Calculated properties

Crystal & Space group & System & Theory & Remark & Result \\
\hline
YBa2Cu3O7 & Pmmm & - & GGA-PBEsol & doubtful & DOS near EF (about ±0.4 eV) 0.357 states/eV per atom \\
ReNbSi(10-10) & P-62m & thickness t = 17.9 Å & MACE-MPA-0 (machine-learned potential) & - & specific surface energy 2.60 J/m^2 \\